Calculated properties

| Compound | Space group | Case | Functional | C–Nb bond length at the defect [Å] |
|---|---|---|---|---|
| monoclinic ZrO2 | P21/c | niobium-carbon pair (Nb_Zr–C_O), charge -1, at a 4-fold site of O, C1 symmetry | RPBE at r²SCAN's lattice | 1.940 |